With r²SCAN, we obtain for Ag5Zn2Sn (#71) a formation energy per atom of 0.04 eV per atom. Calculations on MnFe3B4 (#25) with r²SCAN yield a manganese 3d occupation number per atom of 5.8, an occupied Mn 3d band centre relative to E_F of -2.92 eV, an iron 3d occupation number per atom of 6.7, an occupied Fe 3d band centre relative to E_F of -3.19 eV, a boron 2p occupation number per atom of 2.7 and an occupied B 2p band centre relative to E_F of -5.69 eV.